Computed values

r2SCAN with semicore states predicts that an O atom (bonded to 1 In and 2 Ga at 1.84 to 2.15 Å) in amorphous InGaZnO4 generated with a cooling rate of 3 K/ps (no defects, quench #2) (remark: such values missed their lab check; a learned potential made the glass) has a quadrupole coupling C_Q of ¹⁷O of 5.10 MHz.